formula & space group & system & functional & mean density of states in a window of roughly ±0.2 eV centred on E$_{F}$ [states/eV per atom] & electron spin polarization in an energy window around E$_{F}$ [%] & maximum local spin moment [Bohr magnetons] \\
\hline
HfRhCo$_{4}$ & No. 216 & keeping the NbRhCo$_{4}$ lattice & DFT (LDA) & 1.485 & -58.19 & 1.337 \\